Relaxed structures from a DFT study of these cases:
- a 2-atom Mg cluster on hydroxylated monoclinic HfO2(-111), with 2.3 terminal OH and 2.3 bridging OH per nm²
- a single Mg adatom on hydroxylated monoclinic HfO2(-111), with 2.3 terminal OH and 2.3 bridging OH per nm²
- a 3-atom Mg cluster on hydroxylated monoclinic HfO2(-111), with 2.3 terminal OH and 2.3 bridging OH per nm²
- a 4-atom Mg cluster on hydroxylated monoclinic HfO2(-111), with 2.3 terminal OH and 2.3 bridging OH per nm²
- a 5-atom Mg cluster on hydroxylated monoclinic HfO2(-111), with 2.3 terminal OH and 2.3 bridging OH per nm²
- a 6-atom Mg cluster on hydroxylated monoclinic HfO2(-111), with 2.3 terminal OH and 2.3 bridging OH per nm²

They can include metastable forms and reference structures, such as a clean host or a free molecule. Learned potentials proposed many of the starting structures, and made any amorphous part.

A slab (H12Hf36Mg3O78), relaxed in r2SCAN+rVV10 with the first 45 atoms held:
129
Lattice="11.8704 0 0 -4.9449 11.0328 0 0 0 29.8" pbc="T T F"
H 5.752 0.768 2.002
H 0.146 4.445 2.002
H 6.412 8.123 2.002
O 6.536 0.736 2.554
O 0.931 4.414 2.554
O 7.197 8.091 2.554
H 7.313 2.318 2.788
H 1.708 5.995 2.788
H -3.897 9.673 2.788
O 7.826 3.063 3.194
O 2.221 6.74 3.194
O -3.384 10.418 3.194
O 10.59 0.437 3.717
O 4.985 4.115 3.717
O -0.62 7.792 3.717
O 4.18 0.523 3.891
O -1.425 4.201 3.891
O 4.84 7.878 3.891
O 1.743 1.993 4.308
Hf 9.5 2.306 4.263
O 8.008 5.67 4.308
Hf 3.895 5.984 4.263
O 2.403 9.348 4.308
Hf -1.71 9.662 4.263
Hf 6.26 0.164 4.484
O 8.253 0.694 4.527
Hf 3.756 2.563 4.467
Hf 0.655 3.842 4.484
O 2.648 4.372 4.527
Hf -1.849 6.241 4.467
Hf 6.92 7.519 4.484
O -2.957 8.05 4.527
Hf 4.416 9.918 4.467
Hf 0.508 0.409 4.787
Hf 6.773 4.087 4.787
Hf 1.168 7.764 4.787
O 5.818 2.115 5.187
O 0.212 5.793 5.187
O 6.478 9.47 5.187
O -0.556 2.245 5.378
O 5.71 5.923 5.378
O 0.105 9.6 5.378
O 8.502 3.201 5.728
O 2.897 6.879 5.728
O -2.708 10.556 5.728
O 3.705 2.777 6.435
O -1.908 6.441 6.438
O 4.361 10.125 6.434
O 6.617 0.154 6.786
O 1.008 3.837 6.795
O 7.273 7.501 6.789
O 0.203 0.297 6.945
O 6.465 3.974 6.937
O 0.862 7.648 6.944
Hf 5.493 1.982 7.296
Hf -0.124 5.661 7.309
Hf 6.154 9.334 7.294
Hf 5.988 5.957 7.541
Hf 0.392 9.636 7.543
O 4.223 0.412 7.599
Hf -0.267 2.284 7.573
O -1.383 4.084 7.621
O 4.879 7.768 7.613
O 9.631 1.684 7.692
O 4.009 5.361 7.674
Hf 2.905 7.172 7.745
O -1.58 9.03 7.687
Hf -2.696 10.847 7.745
Hf 8.517 3.492 7.756
Hf 8.362 0.119 7.986
Hf 2.75 3.788 7.991
Hf -2.841 7.46 7.996
O 1.788 1.802 8.328
O 2.434 9.151 8.339
O 8.013 5.47 8.351
O 7.242 1.961 8.51
O 1.621 5.633 8.539
O -3.974 9.303 8.508
O 4.539 3 8.845
O 5.203 10.351 8.841
O -1.078 6.632 8.871
O -0.235 2.552 9.608
O 5.953 6.207 9.582
O 0.392 9.925 9.565
O 3.193 7.203 9.918
O -2.407 10.894 9.902
O 8.814 3.558 9.956
O 2.412 3.659 10.104
O -3.205 7.327 10.086
O 3.069 11.002 10.079
Hf 1.479 1.664 10.486
Hf 7.688 5.36 10.488
Hf 2.127 9.056 10.488
O 5.609 1.386 10.731
O 6.245 8.723 10.741
Hf 7.602 1.929 10.816
Hf 4.49 3.195 10.809
Hf 1.988 5.638 10.769
Hf -3.634 9.284 10.785
Hf 5.144 10.557 10.803
O 0.005 5.088 10.919
Hf -1.153 6.938 10.872
O 0.866 7.489 10.919
O 0.241 0.065 11.004
O 6.492 3.768 10.998
Hf -0.599 10.839 11.031
Hf -1.279 3.469 11.118
Hf 4.986 7.151 11.055
O 9.673 1.523 11.33
O 4.03 5.202 11.392
O -1.566 8.958 11.355
O 3.275 1.642 11.577
O 9.442 5.394 11.627
O 3.911 9.013 11.575
O 0.49 2.635 12.076
O 6.648 6.383 12.114
O 1.066 10.048 12.107
H 7.178 7.134 12.494
H 1.588 10.785 12.52
O 7.307 1.327 12.728
O -3.873 8.653 12.716
O 2.014 6.033 12.863
H 0.411 2.291 12.968
H -3.046 8.582 13.207
H 8.058 1.413 13.324
H 2.763 5.603 13.284
Mg 0.391 6.827 13.615
Mg -2.095 4.983 13.654
Mg 8.51 6.831 15.738

A slab (H12Hf36Mg3O78), relaxed in r2SCAN+rVV10 with the first 45 atoms held:
129
Lattice="11.8704 0 0 -4.9449 11.0328 0 0 0 29.8" pbc="T T F"
H 5.752 0.768 2.002
H 0.146 4.445 2.002
H 6.412 8.123 2.002
O 6.536 0.736 2.554
O 0.931 4.414 2.554
O 7.197 8.091 2.554
H 7.313 2.318 2.788
H 1.708 5.995 2.788
H -3.897 9.673 2.788
O 7.826 3.063 3.194
O 2.221 6.74 3.194
O -3.384 10.418 3.194
O 10.59 0.437 3.717
O 4.985 4.115 3.717
O -0.62 7.792 3.717
O 4.18 0.523 3.891
O -1.425 4.201 3.891
O 4.84 7.878 3.891
O 1.743 1.993 4.308
Hf 9.5 2.306 4.263
O 8.008 5.67 4.308
Hf 3.895 5.984 4.263
O 2.403 9.348 4.308
Hf -1.71 9.662 4.263
Hf 6.26 0.164 4.484
O 8.253 0.694 4.527
Hf 3.756 2.563 4.467
Hf 0.655 3.842 4.484
O 2.648 4.372 4.527
Hf -1.849 6.241 4.467
Hf 6.92 7.519 4.484
O -2.957 8.05 4.527
Hf 4.416 9.918 4.467
Hf 0.508 0.409 4.787
Hf 6.773 4.087 4.787
Hf 1.168 7.764 4.787
O 5.818 2.115 5.187
O 0.212 5.793 5.187
O 6.478 9.47 5.187
O -0.556 2.245 5.378
O 5.71 5.923 5.378
O 0.105 9.6 5.378
O 8.502 3.201 5.728
O 2.897 6.879 5.728
O -2.708 10.556 5.728
O 3.7 2.776 6.432
O -1.9 6.454 6.433
O 4.359 10.117 6.439
O 6.619 0.144 6.796
O 1.014 3.825 6.785
O 7.268 7.512 6.798
O 0.208 0.296 6.945
O 6.472 3.982 6.944
O 0.863 7.653 6.94
Hf 5.494 1.98 7.295
Hf -0.109 5.653 7.294
Hf 6.137 9.338 7.312
Hf -0.264 2.28 7.542
Hf 0.391 9.634 7.537
O 4.22 0.412 7.598
O -1.379 4.092 7.608
Hf 5.996 5.962 7.583
O 4.878 7.764 7.638
O 9.632 1.677 7.681
Hf 8.512 3.49 7.738
O 4.024 5.36 7.689
O -1.594 9.037 7.669
Hf -2.697 10.854 7.745
Hf 2.904 7.164 7.758
Hf 8.374 0.114 8.002
Hf 2.764 3.797 7.991
Hf -2.85 7.471 7.978
O 8.064 5.477 8.325
O 1.771 1.799 8.353
O 2.422 9.141 8.362
O 7.237 1.963 8.499
O 1.631 5.625 8.504
O -3.983 9.301 8.537
O 4.546 2.988 8.841
O -1.061 6.681 8.848
O 5.211 10.323 8.882
O -0.278 2.569 9.568
O 6.032 6.225 9.613
O 0.351 9.889 9.568
O 8.788 3.54 9.91
O -2.393 10.87 9.896
O 3.171 7.175 9.96
O 8.009 0.02 10.075
O 2.435 3.662 10.102
O -3.186 7.339 10.103
Hf 1.458 1.688 10.493
Hf 7.753 5.345 10.451
Hf 2.091 9.041 10.494
O 5.592 1.382 10.731
O 0.007 5.079 10.74
Hf 7.58 1.937 10.811
Hf 4.465 3.148 10.827
Hf 1.992 5.597 10.846
Hf -1.103 6.885 10.808
Hf -3.593 9.306 10.753
O 0.254 0.115 10.931
Hf 5.123 10.652 10.887
Hf -1.256 3.49 11.035
O 0.887 7.448 11.023
O 6.299 8.78 10.971
Hf -0.603 10.822 11.045
O 6.504 3.784 11.084
Hf 4.95 7.275 11.073
O 9.652 1.625 11.391
O 4.147 5.197 11.394
O -1.572 8.923 11.416
O 3.869 9.082 11.47
O 3.236 1.611 11.563
O -2.329 5.342 11.564
O 0.41 2.715 12.092
O 6.746 6.236 12.148
O 1.06 10.066 12.096
H 0.933 3.439 12.52
H 1.591 10.815 12.492
O 7.329 1.266 12.711
H 7.234 6.902 12.656
O 1.725 5.016 12.754
O -3.799 8.982 12.861
Mg 5.374 4.978 13.071
H 8.111 1.182 13.265
H -2.943 8.944 13.298
H 2.462 4.98 13.378
Mg 6.321 9.548 13.631
Mg 4.626 7.323 14.626

A slab (H12Hf36Mg3O78), relaxed in r2SCAN+rVV10 with the first 45 atoms held:
129
Lattice="11.8704 0 0 -4.9449 11.0328 0 0 0 29.8" pbc="T T F"
H 5.752 0.768 2.002
H 0.146 4.445 2.002
H 6.412 8.123 2.002
O 6.536 0.736 2.554
O 0.931 4.414 2.554
O 7.197 8.091 2.554
H 7.313 2.318 2.788
H 1.708 5.995 2.788
H -3.897 9.673 2.788
O 7.826 3.063 3.194
O 2.221 6.74 3.194
O -3.384 10.418 3.194
O 10.59 0.437 3.717
O 4.985 4.115 3.717
O -0.62 7.792 3.717
O 4.18 0.523 3.891
O -1.425 4.201 3.891
O 4.84 7.878 3.891
O 1.743 1.993 4.308
Hf 9.5 2.306 4.263
O 8.008 5.67 4.308
Hf 3.895 5.984 4.263
O 2.403 9.348 4.308
Hf -1.71 9.662 4.263
Hf 6.26 0.164 4.484
O 8.253 0.694 4.527
Hf 3.756 2.563 4.467
Hf 0.655 3.842 4.484
O 2.648 4.372 4.527
Hf -1.849 6.241 4.467
Hf 6.92 7.519 4.484
O -2.957 8.05 4.527
Hf 4.416 9.918 4.467
Hf 0.508 0.409 4.787
Hf 6.773 4.087 4.787
Hf 1.168 7.764 4.787
O 5.818 2.115 5.187
O 0.212 5.793 5.187
O 6.478 9.47 5.187
O -0.556 2.245 5.378
O 5.71 5.923 5.378
O 0.105 9.6 5.378
O 8.502 3.201 5.728
O 2.897 6.879 5.728
O -2.708 10.556 5.728
O 3.695 2.765 6.433
O -1.898 6.455 6.43
O 4.367 10.14 6.435
O 6.617 0.163 6.806
O 1.012 3.82 6.796
O 7.277 7.514 6.78
O 0.201 0.3 6.94
O 6.468 3.973 6.942
O 0.865 7.655 6.946
Hf 5.48 1.983 7.31
Hf -0.107 5.655 7.295
Hf 6.154 9.338 7.293
Hf 5.994 5.962 7.535
O 4.22 0.405 7.607
Hf -0.273 2.278 7.554
O -1.382 4.09 7.603
O 4.88 7.769 7.581
Hf 0.396 9.644 7.578
O 9.616 1.679 7.682
Hf 8.516 3.491 7.732
O 4.03 5.351 7.704
Hf 2.905 7.173 7.743
O -1.577 9.043 7.699
Hf -2.696 10.853 7.765
Hf 8.358 0.111 7.999
Hf 2.769 3.776 8
Hf -2.844 7.49 7.968
O 8.048 5.477 8.309
O 2.447 9.155 8.329
O 1.742 1.788 8.368
O 7.232 1.966 8.55
O 1.634 5.627 8.508
O -3.973 9.315 8.51
O -1.062 6.671 8.841
O 4.522 2.923 8.861
O 5.202 10.335 8.859
O -0.318 2.531 9.598
O 6.033 6.304 9.555
O 0.429 9.93 9.611
O 8.812 3.548 9.898
O 3.208 7.225 9.899
O -2.407 10.898 9.961
O 2.396 3.651 10.091
O -3.187 7.336 10.061
O 3.073 11.024 10.103
Hf 7.783 5.388 10.416
Hf 1.426 1.673 10.513
Hf 2.14 9.032 10.489
Hf 7.606 1.989 10.763
O -0.026 5.047 10.759
Hf 1.963 5.603 10.793
Hf -1.11 6.895 10.801
O 6.277 8.721 10.787
Hf -3.608 9.27 10.832
Hf 5.15 10.55 10.821
Hf 4.426 3.268 10.879
O 6.446 3.883 10.852
O 0.233 0.076 11.031
O 5.641 1.431 10.98
Hf 4.987 7.163 11.009
O 0.91 7.423 10.982
Hf -1.286 3.47 11.081
Hf -0.613 10.845 11.136
O 4.048 5.3 11.335
O 9.63 1.506 11.379
O -1.539 8.895 11.365
O 3.196 1.689 11.617
O -2.351 5.364 11.556
O 3.933 8.999 11.575
O 0.382 2.706 12.124
O 1.16 9.979 12.07
O 6.647 6.214 12.183
H 0.916 3.458 12.505
H 7.173 6.958 12.588
O 7.809 2.893 12.683
O 1.751 4.953 12.708
O 7.989 8.558 12.72
H 1.165 9.774 13.007
Mg 6.281 4.18 13.064
H 2.564 4.841 13.216
H 8.339 2.444 13.349
H -3.118 8.594 13.305
Mg 4.181 1.77 13.592
Mg 6.035 2.816 15.929

A slab (H12Hf36Mg3O78, net moment 2 μB), relaxed in r2SCAN+rVV10 with the first 45 atoms held:
129
Lattice="11.8704 0 0 -4.9449 11.0328 0 0 0 29.8" pbc="T T F"
H 5.752 0.768 2.002
H 0.146 4.445 2.002
H 6.412 8.123 2.002
O 6.536 0.736 2.554
O 0.931 4.414 2.554
O 7.197 8.091 2.554
H 7.313 2.318 2.788
H 1.708 5.995 2.788
H -3.897 9.673 2.788
O 7.826 3.063 3.194
O 2.221 6.74 3.194
O -3.384 10.418 3.194
O 10.59 0.437 3.717
O 4.985 4.115 3.717
O -0.62 7.792 3.717
O 4.18 0.523 3.891
O -1.425 4.201 3.891
O 4.84 7.878 3.891
O 1.743 1.993 4.308
Hf 9.5 2.306 4.263
O 8.008 5.67 4.308
Hf 3.895 5.984 4.263
O 2.403 9.348 4.308
Hf -1.71 9.662 4.263
Hf 6.26 0.164 4.484
O 8.253 0.694 4.527
Hf 3.756 2.563 4.467
Hf 0.655 3.842 4.484
O 2.648 4.372 4.527
Hf -1.849 6.241 4.467
Hf 6.92 7.519 4.484
O -2.957 8.05 4.527
Hf 4.416 9.918 4.467
Hf 0.508 0.409 4.787
Hf 6.773 4.087 4.787
Hf 1.168 7.764 4.787
O 5.818 2.115 5.187
O 0.212 5.793 5.187
O 6.478 9.47 5.187
O -0.556 2.245 5.378
O 5.71 5.923 5.378
O 0.105 9.6 5.378
O 8.502 3.201 5.728
O 2.897 6.879 5.728
O -2.708 10.556 5.728
O 3.702 2.777 6.434
O -1.899 6.457 6.432
O 4.356 10.114 6.44
O 6.617 0.146 6.795
O 1.015 3.83 6.787
O 7.266 7.512 6.799
O 0.207 0.297 6.945
O 6.472 3.975 6.944
O 0.861 7.654 6.936
Hf 5.495 1.979 7.299
Hf -0.111 5.655 7.296
Hf 6.135 9.34 7.319
Hf -0.263 2.281 7.543
Hf 0.387 9.635 7.535
O 4.22 0.414 7.6
O -1.378 4.091 7.597
Hf 6.001 5.952 7.567
O 9.635 1.673 7.685
Hf 8.516 3.489 7.742
O 4.021 5.361 7.686
O 4.882 7.761 7.654
O -1.595 9.038 7.673
Hf -2.697 10.856 7.742
Hf 2.902 7.167 7.75
Hf 8.376 0.11 8.006
Hf 2.762 3.8 7.995
Hf -2.854 7.468 7.98
O 1.774 1.802 8.35
O 8.072 5.474 8.326
O 2.409 9.145 8.356
O 7.241 1.953 8.506
O 1.633 5.635 8.506
O -3.978 9.307 8.529
O -1.067 6.683 8.848
O 4.541 2.986 8.853
O 5.197 10.315 8.891
O -0.273 2.572 9.565
O 6.028 6.167 9.589
O 0.345 9.888 9.573
O 8.806 3.535 9.906
O -2.398 10.878 9.902
O 3.163 7.214 9.95
O 2.429 3.67 10.103
O -3.2 7.34 10.105
O 3.064 11.024 10.088
Hf 1.468 1.703 10.491
Hf 7.74 5.325 10.468
Hf 2.07 9.05 10.486
O 5.591 1.372 10.738
O 0 5.08 10.721
Hf -3.605 9.316 10.743
Hf 7.583 1.927 10.806
Hf 4.489 3.176 10.832
Hf 1.984 5.609 10.85
Hf -1.118 6.885 10.807
O 0.247 0.128 10.928
O 6.282 8.779 10.885
Hf 5.127 10.653 10.915
Hf -1.255 3.493 11.032
O 6.516 3.749 11.013
Hf 4.968 7.261 10.984
O 0.878 7.455 11.017
Hf -0.612 10.832 11.051
O 9.655 1.62 11.387
O 4.117 5.2 11.382
O -1.584 8.916 11.411
O 3.246 1.63 11.57
O -2.334 5.341 11.57
O 3.832 9.08 11.595
O 0.41 2.708 12.093
O 6.685 6.239 12.14
O 1.048 10.066 12.103
H 0.923 3.444 12.519
H 1.576 10.825 12.491
H 7.153 6.92 12.644
O 7.324 1.252 12.706
O 1.655 5.018 12.746
O -3.774 9.159 12.878
H -2.894 9.024 13.245
H 8.089 1.174 13.285
Mg 4.963 5.496 13.282
H 2.295 5.069 13.467
Mg 3.931 8.512 13.679
Mg 6.521 10.049 13.695

A slab (H12Hf36Mg3O78), relaxed in r2SCAN+rVV10 with the first 45 atoms held:
129
Lattice="11.8704 0 0 -4.9449 11.0328 0 0 0 29.8" pbc="T T F"
H 5.752 0.768 2.002
H 0.146 4.445 2.002
H 6.412 8.123 2.002
O 6.536 0.736 2.554
O 0.931 4.414 2.554
O 7.197 8.091 2.554
H 7.313 2.318 2.788
H 1.708 5.995 2.788
H -3.897 9.673 2.788
O 7.826 3.063 3.194
O 2.221 6.74 3.194
O -3.384 10.418 3.194
O 10.59 0.437 3.717
O 4.985 4.115 3.717
O -0.62 7.792 3.717
O 4.18 0.523 3.891
O -1.425 4.201 3.891
O 4.84 7.878 3.891
O 1.743 1.993 4.308
Hf 9.5 2.306 4.263
O 8.008 5.67 4.308
Hf 3.895 5.984 4.263
O 2.403 9.348 4.308
Hf -1.71 9.662 4.263
Hf 6.26 0.164 4.484
O 8.253 0.694 4.527
Hf 3.756 2.563 4.467
Hf 0.655 3.842 4.484
O 2.648 4.372 4.527
Hf -1.849 6.241 4.467
Hf 6.92 7.519 4.484
O -2.957 8.05 4.527
Hf 4.416 9.918 4.467
Hf 0.508 0.409 4.787
Hf 6.773 4.087 4.787
Hf 1.168 7.764 4.787
O 5.818 2.115 5.187
O 0.212 5.793 5.187
O 6.478 9.47 5.187
O -0.556 2.245 5.378
O 5.71 5.923 5.378
O 0.105 9.6 5.378
O 8.502 3.201 5.728
O 2.897 6.879 5.728
O -2.708 10.556 5.728
O 3.706 2.78 6.433
O -1.909 6.443 6.435
O 4.364 10.129 6.432
O 6.619 0.154 6.786
O 1.009 3.835 6.798
O 7.275 7.499 6.792
O 0.206 0.3 6.944
O 6.466 3.976 6.936
O 0.864 7.651 6.943
Hf 5.493 1.98 7.295
Hf -0.125 5.661 7.311
Hf 6.156 9.332 7.295
Hf 5.991 5.956 7.541
Hf 0.394 9.636 7.542
O 4.223 0.413 7.591
Hf -0.264 2.284 7.57
O -1.381 4.084 7.615
O 4.881 7.769 7.608
O 9.633 1.685 7.695
O 4.011 5.36 7.677
Hf 2.907 7.175 7.743
O -1.576 9.029 7.691
Hf -2.696 10.848 7.745
Hf 8.517 3.495 7.755
Hf 8.364 0.125 7.983
Hf 2.753 3.792 7.99
Hf -2.837 7.462 7.997
O 1.788 1.798 8.332
O 2.436 9.151 8.34
O 8.013 5.466 8.354
O 7.244 1.964 8.507
O 1.627 5.636 8.532
O -3.971 9.305 8.506
O 4.539 2.994 8.848
O 5.207 10.352 8.841
O -1.079 6.623 8.87
O -0.238 2.55 9.605
O 5.956 6.212 9.582
O 0.398 9.942 9.561
O 3.2 7.204 9.918
O -2.404 10.892 9.905
O 8.823 3.556 9.958
O 2.412 3.663 10.101
O -3.199 7.333 10.087
O 3.077 11.011 10.075
Hf 1.485 1.664 10.484
Hf 7.69 5.36 10.488
Hf 2.136 9.059 10.482
O 5.614 1.39 10.75
O 6.247 8.725 10.738
Hf 7.609 1.929 10.82
Hf 4.493 3.199 10.811
Hf 1.991 5.643 10.764
Hf -3.629 9.282 10.793
Hf 5.151 10.56 10.802
O 0.006 5.083 10.899
Hf -1.148 6.943 10.881
O 0.866 7.497 10.88
O 0.249 0.07 11.003
O 6.5 3.771 10.998
Hf -0.595 10.841 11.031
Hf -1.264 3.475 11.109
Hf 4.991 7.152 11.057
O 9.68 1.527 11.345
O 4.033 5.2 11.392
O -1.559 8.961 11.369
O 3.275 1.646 11.573
O 9.433 5.394 11.639
O 3.916 9.019 11.57
O 0.489 2.637 12.081
O 6.653 6.384 12.114
O 1.072 10.04 12.107
H 7.176 7.14 12.501
H 1.592 10.777 12.523
O 7.319 1.329 12.732
O 7.983 8.651 12.714
O 2.031 6.098 12.842
H 0.403 2.248 12.954
H 8.078 1.382 13.32
H 2.76 5.655 13.287
H -3.099 8.605 13.266
Mg 0.426 6.949 13.602
Mg -2.113 5.091 13.652
Mg -2.076 7.106 15.927

A slab (H12Hf36Mg3O78, net moment 2 μB), relaxed in PBEsol with the first 45 atoms held:
129
Lattice="11.8704 0 0 -4.9449 11.0328 0 0 0 29.8" pbc="T T F"
H 5.752 0.768 2.002
H 0.146 4.445 2.002
H 6.412 8.123 2.002
O 6.536 0.736 2.554
O 0.931 4.414 2.554
O 7.197 8.091 2.554
H 7.313 2.318 2.788
H 1.708 5.995 2.788
H -3.897 9.673 2.788
O 7.826 3.063 3.194
O 2.221 6.74 3.194
O -3.384 10.418 3.194
O 10.59 0.437 3.717
O 4.985 4.115 3.717
O -0.62 7.792 3.717
O 4.18 0.523 3.891
O -1.425 4.201 3.891
O 4.84 7.878 3.891
O 1.743 1.993 4.308
Hf 9.5 2.306 4.263
O 8.008 5.67 4.308
Hf 3.895 5.984 4.263
O 2.403 9.348 4.308
Hf -1.71 9.662 4.263
Hf 6.26 0.164 4.484
O 8.253 0.694 4.527
Hf 3.756 2.563 4.467
Hf 0.655 3.842 4.484
O 2.648 4.372 4.527
Hf -1.849 6.241 4.467
Hf 6.92 7.519 4.484
O -2.957 8.05 4.527
Hf 4.416 9.918 4.467
Hf 0.508 0.409 4.787
Hf 6.773 4.087 4.787
Hf 1.168 7.764 4.787
O 5.818 2.115 5.187
O 0.212 5.793 5.187
O 6.478 9.47 5.187
O -0.556 2.245 5.378
O 5.71 5.923 5.378
O 0.105 9.6 5.378
O 8.502 3.201 5.728
O 2.897 6.879 5.728
O -2.708 10.556 5.728
O 3.699 2.79 6.434
O -1.905 6.463 6.441
O 4.383 10.147 6.424
O 6.612 0.162 6.78
O 1.012 3.849 6.793
O 7.29 7.511 6.813
O 0.207 0.3 6.947
O 6.472 3.982 6.936
O 0.861 7.649 6.948
Hf 5.484 1.975 7.283
Hf -0.122 5.662 7.295
Hf 6.162 9.328 7.29
Hf -0.259 2.298 7.547
Hf 5.999 5.965 7.547
O 4.213 0.413 7.559
O -1.394 4.085 7.574
O 4.88 7.765 7.562
Hf 0.38 9.648 7.572
O 9.643 1.683 7.718
O 4.021 5.361 7.695
Hf 2.905 7.169 7.731
O -1.589 9.032 7.718
Hf 8.505 3.492 7.757
Hf -2.706 10.858 7.753
Hf 8.361 0.131 7.956
Hf 2.752 3.801 8.004
Hf -2.836 7.465 8.035
O 1.755 1.819 8.344
O 2.453 9.163 8.283
O 8.013 5.462 8.37
O 7.223 1.953 8.506
O 1.626 5.638 8.546
O -3.971 9.312 8.559
O 4.537 2.983 8.848
O 5.175 10.287 8.838
O -1.08 6.585 8.88
O -0.228 2.669 9.585
O 5.981 6.287 9.583
O 0.414 9.939 9.584
O 8.807 3.502 9.92
O 3.223 7.221 9.889
O -2.34 10.976 9.868
O 8.035 0.001 10.049
O 2.427 3.687 10.114
O -3.205 7.328 10.13
Hf 2.157 9.07 10.389
Hf 1.491 1.698 10.509
Hf 7.727 5.357 10.502
O 0.189 0.125 10.793
O 5.579 1.397 10.84
Hf 7.574 1.916 10.81
Hf 4.504 3.236 10.807
Hf 2.037 5.681 10.786
Hf -3.594 9.381 10.792
Hf 5.132 10.579 10.785
Hf -1.153 6.835 10.876
O 0.879 7.515 10.898
O 6.282 8.796 10.941
O 6.512 3.771 11.004
O 0.08 5.087 11.018
Hf -1.266 3.464 11.061
Hf 5.012 7.175 11.072
Hf -0.661 10.862 11.13
O -1.535 8.871 11.258
O 9.658 1.578 11.427
O 4.06 5.224 11.392
O 3.915 9.03 11.529
O 9.499 5.273 11.559
O 3.262 1.797 11.701
O 0.381 2.631 12.125
O 6.678 6.371 12.114
O 1.191 9.884 12.131
H 7.263 7.097 12.49
H 1.673 10.693 12.532
O 7.344 1.153 12.701
O 2.198 6.48 12.768
O -3.693 8.564 12.828
H 0.397 2.116 12.964
Mg 0.838 7.928 13.041
H 8.175 1.124 13.205
H 2.759 5.976 13.379
Mg -1.775 8.957 13.368
H 7.517 9.033 13.367
Mg 2.736 0.888 13.557

A slab (H12Hf36Mg3O78, net moment 2 μB), relaxed in rev-vdW-DF2 with the first 45 atoms held:
129
Lattice="11.8704 0 0 -4.9449 11.0328 0 0 0 29.8" pbc="T T F"
H 5.752 0.768 2.002
H 0.146 4.445 2.002
H 6.412 8.123 2.002
O 6.536 0.736 2.554
O 0.931 4.414 2.554
O 7.197 8.091 2.554
H 7.313 2.318 2.788
H 1.708 5.995 2.788
H -3.897 9.673 2.788
O 7.826 3.063 3.194
O 2.221 6.74 3.194
O -3.384 10.418 3.194
O 10.59 0.437 3.717
O 4.985 4.115 3.717
O -0.62 7.792 3.717
O 4.18 0.523 3.891
O -1.425 4.201 3.891
O 4.84 7.878 3.891
O 1.743 1.993 4.308
Hf 9.5 2.306 4.263
O 8.008 5.67 4.308
Hf 3.895 5.984 4.263
O 2.403 9.348 4.308
Hf -1.71 9.662 4.263
Hf 6.26 0.164 4.484
O 8.253 0.694 4.527
Hf 3.756 2.563 4.467
Hf 0.655 3.842 4.484
O 2.648 4.372 4.527
Hf -1.849 6.241 4.467
Hf 6.92 7.519 4.484
O -2.957 8.05 4.527
Hf 4.416 9.918 4.467
Hf 0.508 0.409 4.787
Hf 6.773 4.087 4.787
Hf 1.168 7.764 4.787
O 5.818 2.115 5.187
O 0.212 5.793 5.187
O 6.478 9.47 5.187
O -0.556 2.245 5.378
O 5.71 5.923 5.378
O 0.105 9.6 5.378
O 8.502 3.201 5.728
O 2.897 6.879 5.728
O -2.708 10.556 5.728
O 3.693 2.784 6.447
O 4.377 10.144 6.441
O -1.91 6.459 6.457
O 6.616 0.156 6.796
O 1.016 3.847 6.808
O 7.293 7.508 6.829
O 0.202 0.295 6.966
O 6.468 3.978 6.954
O 0.859 7.645 6.967
Hf 5.487 1.976 7.304
Hf -0.123 5.664 7.318
Hf 6.162 9.331 7.313
O 4.213 0.41 7.591
Hf -0.26 2.293 7.573
O -1.394 4.083 7.604
Hf 5.998 5.961 7.574
O 4.878 7.763 7.592
Hf 0.379 9.642 7.602
O 9.641 1.673 7.731
O 4.018 5.353 7.708
Hf 2.904 7.163 7.75
O -1.592 9.022 7.731
Hf 8.502 3.484 7.776
Hf -2.707 10.851 7.772
Hf 8.357 0.121 7.992
Hf 2.75 3.788 8.03
Hf -2.84 7.454 8.066
O 2.455 9.156 8.322
O 1.757 1.812 8.373
O 8.015 5.456 8.402
O 7.219 1.947 8.54
O 1.621 5.632 8.587
O -3.977 9.306 8.597
O 4.542 2.976 8.886
O -1.075 6.582 8.923
O 5.178 10.281 8.886
O -0.238 2.648 9.626
O 5.974 6.271 9.627
O 0.402 9.911 9.63
O 3.224 7.211 9.928
O -2.336 10.966 9.906
O 8.812 3.492 9.959
O 3.081 11.024 10.109
O 2.422 3.672 10.156
O -3.207 7.317 10.18
Hf 2.151 9.056 10.441
Hf 1.493 1.689 10.556
Hf 7.729 5.345 10.551
Hf 2.034 5.663 10.84
Hf 5.13 10.565 10.848
O 0.188 0.117 10.861
O 5.58 1.375 10.883
Hf 7.572 1.906 10.887
Hf 4.504 3.221 10.859
Hf -1.154 6.825 10.933
Hf -3.596 9.368 10.855
O 0.879 7.5 10.972
O 6.279 8.774 10.99
Hf -1.269 3.447 11.122
O 6.512 3.762 11.06
O 0.077 5.067 11.058
Hf 5.004 7.158 11.135
Hf -0.671 10.848 11.198
O -1.538 8.855 11.349
O 9.662 1.562 11.496
O 4.059 5.207 11.452
O 9.492 5.261 11.638
O 3.904 9.013 11.609
O 3.256 1.79 11.774
O 0.386 2.616 12.201
O 6.67 6.338 12.191
O 1.184 9.852 12.212
H 7.248 7.04 12.596
H 1.652 10.63 12.643
O 7.335 1.228 12.81
O 2.201 6.449 12.848
O -3.696 8.603 12.921
H 0.357 2.069 13.017
Mg 0.84 7.896 13.141
H 8.145 1.224 13.346
H 2.763 5.95 13.462
Mg -1.773 8.957 13.474
H 7.491 9.043 13.457
Mg 2.76 0.92 13.67
